crystal, symmetry, theory, remark, density of states within about 0.4 eV of the Fermi level [states/eV per atom]
hexagonal MgAu6In, P-6m2, PBEsol, doubtful, 0.327